Calculated properties

## monoclinic CdO₃Zn₂ [#9]
DFT (r2SCAN) results
Fröhlich-model mass m* of valence-band holes: 1.5 m0
Fröhlich-model mass m* of conduction electrons: 0.13 m0

## monoclinic Al₇InN₈ [#8]
DFT (r2SCAN) results
Fröhlich-model mass m* of valence-band holes: 2.8 m0
Fröhlich-model mass m* of conduction electrons: 0.30 m0

## rhombohedral O₆ScY₃ [#148]
DFT (r2SCAN) results
Fröhlich-model mass m* of valence-band holes: 3.9 m0
Fröhlich-model mass m* of conduction electrons: 0.62 m0

## chalcopyrite CdSiAs2 [I-42d]
DFT (r2SCAN) results
Fröhlich-model mass m* of valence-band holes: 0.22 m0
Fröhlich-model mass m* of conduction electrons: 0.077 m0

## NaErS2 [R-3m]
DFT (r2SCAN) results
Fröhlich-model mass m* of valence-band holes: 0.84 m0
Fröhlich-model mass m* of conduction electrons: 0.59 m0

## ilmenite-type CuO₃V [#148]
DFT (r2SCAN) results
Fröhlich-model mass m* of valence-band holes: 3.9 m0
Fröhlich-model mass m* of conduction electrons: 2.1 m0

## rocksaline MgMoN₂
DFT (r2SCAN) results
Fröhlich-model mass m* of valence-band holes: 0.46 m0
Fröhlich-model mass m* of conduction electrons: 0.92 m0

## cubic AlGa₃P₄ [#215]
DFT (r2SCAN) results
Fröhlich-model mass m* of valence-band holes: 0.53 m0
Fröhlich-model mass m* of conduction electrons: 0.38 m0

## monoclinic O₄TaY [#14]
DFT (r2SCAN) results
Fröhlich-model mass m* of valence-band holes: 3.2 m0
Fröhlich-model mass m* of conduction electrons: 2.0 m0

## orthorhombic Ge₂SSe [#26]
DFT (r2SCAN) results
Fröhlich-model mass m* of valence-band holes: 1.3 m0
Fröhlich-model mass m* of conduction electrons: 0.45 m0

## chalcopyrite ZnSnAs2 [I-42d]
DFT (r2SCAN) results
Fröhlich-model mass m* of valence-band holes: 0.34 m0
Fröhlich-model mass m* of conduction electrons: 0.029 m0

## tetragonal Ag₂S₄SnZn [#82]
DFT (r2SCAN) results
Fröhlich-model mass m* of valence-band holes: 0.61 m0
Fröhlich-model mass m* of conduction electrons: 0.16 m0

## monoclinic Al₂Cu₃GaSe₆ [#5]
DFT (r2SCAN) results
Fröhlich-model mass m* of valence-band holes: 0.63 m0
Fröhlich-model mass m* of conduction electrons: 0.14 m0

## trigonal Ba₅Nb₄O₁₅ [#164]
DFT (r2SCAN) results
Fröhlich-model mass m* of valence-band holes: 5.6 m0
Fröhlich-model mass m* of conduction electrons: 1.3 m0

## rhombohedral CMgN₂ [#166]
DFT (r2SCAN) results
Fröhlich-model mass m* of valence-band holes: 1.5 m0
Fröhlich-model mass m* of conduction electrons: 1.0 m0

## orthorhombic As₂BaZn₂
DFT (r2SCAN) results
Fröhlich-model mass m* of valence-band holes: 0.37 m0
Fröhlich-model mass m* of conduction electrons: 0.41 m0